First-principles data

Calculations on the (110) surface of beta-brass (CuZn) (Pm-3m) (10.3 Å film) with MACE-MPA-0 (machine-learned potential) yield a γ_surf of 1.0 J/m2.
Calculations on a (110)-oriented surface of Li2ScAg2 (C2/m, no. 12) (3.5-Å-thick slab) with PBEsol yield a mean distance to the closest neighbouring atom of 2.629 Å, a separation of the film's two opposite outermost atomic planes of 3.931 Å and a shortest interatomic contact of 2.574 Å.
Calculations on a (11-20)-oriented surface of ZnSiN2 (zinc silicon nitride) (P3m1, no. 156) (4.6-Å-thick slab) with MACE-MPA-0 (machine-learned potential) yield a γ_surf of 1.2 J/m2.
Calculations on a Pb substitutional on Ca in rock-salt calcium selenide (1/16 substitution) with PBEsol yield a substitution energy E_sub of 3.2 eV.
Calculations on a (001)-oriented surface of GaCl2 (gallium dichloride) (Pnna, no. 52) (14.2-Å-thick slab) with PBEsol yield a γ_surf of 0.0 J/m2.
With PET-OMat-S (machine-learned potential), we obtain for a neutral P-on-As antisite in In3PAsSb (P3m1, no. 156) (supercell size: 24 atoms, reference: pure elements) an energy of formation of 0.1 eV.
With LDA, we obtain for the (110) surface of CoAgAl2 (P4/mmm) (4.1 Å film) an electronic density of states near the Fermi level (within about 0.2 eV) of 0.707 states/eV per atom and a maximum site-projected spin moment of 0.627 μB.
Calculations on ScGe2SbTe5 (P3m1, no. 156) with HSEsol yield a theoretical energy gap of 0.7 eV.
With r2SCAN, we obtain for the (11-20) surface of ZrMoN2 (P-6m2) (8.9 Å film) a γ_surf of 1.8 J/m2.
With r2SCAN, we obtain for a (110)-oriented surface of WMoGe2Si2 (P4mm, no. 99) (4.6-Å-thick slab) an electronic density of states near the Fermi level (within about 0.2 eV) of 0.734 states/eV per atom.
Calculations on Co2AlFe (P4/mmm, no. 123) with PET-OMat-S (machine-learned potential) yield a CoFe–CoAl mixing energy (Pm-3m endmembers as reference) of 7.434 meV per atom.
Calculations on a (100)-oriented surface of MnP-type palladium monosilicide (Pnma, no. 62) (11.1-Å-thick slab) with PBE yield a work function φ of 4.8 eV.
Calculations on GaAlO3 (R-3, no. 148) with PBEsol yield a unit cell dimension a of 4.886 Å, a c-axis lattice parameter of 13.26 Å, a density ρ of 5.258 g/cm³, a mean distance to the closest neighbouring atom of 1.884 Å and a shortest interatomic contact of 1.876 Å.
With PBEsol, we obtain for AuBeSb (Cmc21, no. 36) an electronic density of states near the Fermi level (within about 0.4 eV) of 0.162 states/eV per atom.
Calculations on a freestanding sheet of Bi2Sb4Se9 with r2SCAN yield an E_vac − E_CBM of 4.9 eV.
With r2SCAN, we obtain for a Bi substitutional on Se (site 3 of 3) in Pd2Se3S (P21, no. 4) (16.7% Bi substitution) an electronic density of states near the Fermi level (within about 0.4 eV) of 0.421 states/eV per atom.
With PBE+D3(BJ), we obtain for a (10-11)-oriented surface of BeF2 (beryllium fluoride) (P6222, no. 180) (10.0-Å-thick slab) an IP of 8.9 eV.
Calculations on a (001)-oriented surface of WMo6 (C2/m, no. 12) (5.2-Å-thick slab) with PET-OMAD-S (machine-learned potential) yield a γ_surf of 3.3 J/m2.
With rSCAN, we obtain for AlSb (aluminum antimonide) a theoretical energy gap of 1.6 eV. As measured, it has a band gap of 1.58 eV (zincblende, 300 K).
Calculations on the (110) surface of BaFe2S3 (Cmcm) (13.6 Å film) with PBE (remark: doubtful) yield a γ_surf of 0.3 J/m2.
Calculations on a neutral Al interstitial in Al4P2AsSb (P1) (32-atom cell, from the pure elements) with PBE yield an energy of formation of 2.7 eV.
With PBE, we obtain for a B substitutional on C (site 1 of 3) in SnC (tin carbide) (P3m1, no. 156) (1/12 substitution) a substitution energy E_sub of -1.3 eV.
Calculations on a (11-20)-oriented surface of Pb4CdSTe4 (R3m, no. 160) (6.6-Å-thick slab) with SCAN yield a theoretical smallest valence-to-conduction band gap at the same k-point of 0.532 eV.
With PBEsol, we obtain for a (010)-oriented surface of InAl3As4 (Cm, no. 8) (10.2-Å-thick slab) a γ_surf of 0.7 J/m2.
Calculations on a neutral Al vacancy in YPdAl (P31m) (27-atom cell, from the pure elements) with PET-OMat-S (machine-learned potential) yield an energy of formation of 1.6 eV.
Calculations on the (111) surface of Cs2TeI6 (Fm-3m) (6.7 Å film) with PBE yield an E_vac − E_CBM of 4.1 eV.
Calculations on a (11-20)-oriented surface of NiAs-type chromium monotelluride (4.0-Å-thick slab) with HSE06 yield a theoretical energy gap of 0.0 eV. Experimentally, bulk CrTe (B8_1 (NiAs type), P63/mmc) has a band gap of 0 eV (metallic, no gap).
With PBEsol, we obtain for PdTe2 (palladium ditelluride) (C2/m, no. 12) a unit cell dimension a of 6.996 Å, a lattice parameter b of 4.042 Å, a c-axis lattice parameter of 5.066 Å, a density ρ of 8.383 g/cm³, a mean distance to the closest neighbouring atom of 2.696 Å and an average bond length from Pd to its 6 closest atoms of 2.697 Å. Experiment gives PdTe2 (Cd(OH)2 (C6) type, P-3m1) a density of 8.3 g/cm³ (single crystal, X-ray density).
With PET-OMat-S (machine-learned potential), we obtain for NbMoW2Se8 (Pmm2, no. 25) (remark: doubtful: it includes the strain energy of another functional's geometry) a formation energy from the elements of -0.6 eV atom⁻¹.
With LDA, we obtain for a neutral S vacancy (next to 3 Mo) in SnMoS4 (P-6m2) (24-atom cell, from the pure elements) an energy of formation of 4.2 eV.
With PBEsol, we obtain for NaKH2 (P4/mmm) a bulk modulus B_0 of 19 GPa.
Calculations on a (100)-oriented surface of Ru5Rh (C2/m, no. 12) (6.5-Å-thick slab) with PBEsol yield a work function φ of 5.3 eV.